{"compound": "zinc blende GaP", "space_group": "F-43m", "system": "beryllium at the gallium position (Be_{Ga})", "method": "DFT-HSE06", "r_min(Be–P), charge state q = -1 [Å]": 2.21, "beryllium displacement from the lattice site in the -1 charge state [Å]": 0.04}